Sr2AuN (#63)
functional: r2SCAN meta-GGA
E_f: -0.75 eV atom⁻¹

MgZn4S5 (P3m1), Li on Zn's site, site 1a at 0 0 0.8, in the growth that favours it most
functional: r2SCAN with HSE06 band edges
remark: further charges may be stable
defect formation energy ΔHD,q (q = +1, EF = EV): 1.38 eV
defect formation energy ΔHD,q (q = 0, EF = EV): 1.14 eV
defect formation energy ΔHD,q (q = -1, EF = EV): 1.54 eV

HfO2 (#29), Pd at an interstitial site
functional: r2SCAN with HSE06 band edges
remark: further charges may be stable
zero-phonon transition energy for electron capture by the q = +1 defect: 3.30 eV
Franck–Condon shift for electron capture at charge +1: 1.39 eV
average phonon energy for electron capture in charge state +1: 55 meV
classical barrier for electron capture by multiphonon emission at a center of charge +1: 0.66 eV
vertical emission energy for radiative electron capture by the +1 state: 1.91 eV
luminescence band width at room temperature for capture of an electron by the defect with charge +1: 0.73 eV

Nb0.733Zr0.267C (#225), random solid solution
functional: r2SCAN meta-GGA
mixing enthalpy ΔH_mix: -5.6 meV atom⁻¹
ΔH_mix/[x(1 − x)]: -0.058 eV per shared site
density: 7.42 g/cc
volume expansion relative to Vegard's rule: -0.3 %

ZnO, Cu on the Zn site adjacent to the O vacancy
functional: HSE06 hybrid DFT
association energy for Cu(Zn)× + V(O)•• -> (Cu(Zn)-V(O))•• (positive = bound): 0.60 eV
association energy for Cu(Zn)× + V(O)• -> (Cu(Zn)-V(O))• (positive = bound): 0.90 eV
association energy for Cu(Zn)× + V(O)× + e⁻ -> (Cu(Zn)-V(O))′ (positive = bound): 0.92 eV

LaY3O6 (Ia-3)
functional: r2SCAN meta-GGA
calculated bandgap: 4.53 eV

C9H4MnN2O4 (#14), (001) facet, outermost layer H (out of CH2), subsurface N (out of NH), C, H (out of NH), C, N, CH (out of CH2) and C
functional: r2SCAN+rVV10
magnetization integrated within the sphere around each topmost Mn atom: 4.03 μ_B

molybdenite (MoS2) (#194), Er on the Mo site
functional: r2SCAN+rVV10 with HSE06 band edges
remark: further charges may be stable; 4f levels left out
transition level ε(0/-) measured from the VBM: 0.15 eV
transition level ε(0/-) measured down from the CBM: 1.32 eV

FeNb3S6 (#182), (10-10) facet, outermost layer FeNb2S4, subsurface Nb2S4
functional: r2SCAN meta-GGA
γ_surf: 1.48 J/m²

Sr2Pd (#62), (001) facet, outermost layer Sr, subsurface Pd, Sr and Sr
functional: r2SCAN meta-GGA
outward relaxation of surface Sr atoms relative to the slab center: 0.33 angstrom

BaCuF4 (#36), neutral Ba vacancy, Ba-rich limit
functional: r2SCAN meta-GGA
ΔEf: 10.08 eV

sinoite (Si2ON2), Ti on the Si site, optimal growth conditions for forming the defect
functional: r2SCAN with HSE06 band edges
defect formation energy ΔHD,q (q = 0, EF = EV): 1.42 eV
defect formation energy ΔHD,q (q = -1, EF = EV): 6.08 eV
defect formation energy ΔHD,q (q = -3, EF = EV): 18.53 eV
defect formation energy ΔHD,q (q = -4, EF = EV): 26.09 eV